Calculated properties

When Si3C2Ge (space group Cm) (+0.75% biaxial strain in the (001) plane) is calculated with GGA-PBEsol, the average DOS within approximately ±0.4 eV of the Fermi level is 0.150 states/eV per atom, the strain energy is 0.737 meV/atom and the average of the two in-plane principal stresses (tension taken as positive) is 1.586 GPa.

When alpha-Ti₃C₂Si (ε_[11̄00] = +0.5%, uniaxial) is calculated with r²SCAN, the average DOS within approximately ±0.4 eV of the Fermi level is 0.302 states/eV per atom, the strain energy is 0.293 meV/atom and the uniaxial tensile stress (negative in compression) is 1.694 GPa.

When AuCoSn₂ (space group P3m1) is calculated with r²SCAN, the average DOS within approximately ±0.4 eV of the Fermi level is 0.622 states/eV per atom.

We ran LDA on Ti₃CN₂ (space group C2/m) (C2/m atomic arrangement) and found that its average DOS within approximately ±0.4 eV of the Fermi level is 0.348 states/eV per atom.

When IrPt2Ni5Si8 (space group Pm) (+2.4% biaxial strain in the (001) plane, other dimensions held) is calculated with r²SCAN+rVV10, the average DOS within approximately ±0.4 eV of the Fermi level is 0.262 states/eV per atom, the strain energy is 19.66 meV/atom and the average of the two in-plane principal stresses (tension taken as positive) is 9.556 GPa.

We ran GGA-PBE on Zr₂Si₄CGe₅ (space group P3m1) and found that its average DOS within approximately ±0.4 eV of the Fermi level is 0.605 states/eV per atom.

When NbMo₃S₈ (space group Imm2) (+1.6% isotropic strain within the (010) plane) is calculated with LDA (remark: doubtful), the average DOS within approximately ±0.4 eV of the Fermi level is 0.236 states/eV per atom.

We ran LDA+U on CdCoO₃ (space group Pm3̄m) and found that its average DOS within approximately ±0.4 eV of the Fermi level is 0.666 states/eV per atom, its spin polarisation near the Fermi level is -71.39 % and its maximum spin magnetic moment on a single atom is 2.013 μ_B.

We ran optB88-vdW on ZrWGe4 (space group P2) (+1% biaxial strain in the (001) plane) and found that its average DOS within approximately ±0.4 eV of the Fermi level is 0.366 states/eV per atom.

We ran LDA on TiTaCo₂Si₂ (space group Pmn2₁) (ε_[001] = +1.5%, uniaxial) and found that its average DOS within approximately ±0.4 eV of the Fermi level is 0.652 states/eV per atom.

When PdNi (space group Fd3̄m) is calculated with r²SCAN, the average DOS within approximately ±0.4 eV of the Fermi level is 1.055 states/eV per atom, the spin polarisation near the Fermi level is -67.97 %, the maximum spin magnetic moment on a single atom is 0.955 μ_B and the energy relative to the R3̄m ordering is 33.50 meV/atom.

When TaMo₃S₇Te (space group Cm) is calculated with GGA-PBEsol, the average DOS within approximately ±0.4 eV of the Fermi level is 0.243 states/eV per atom.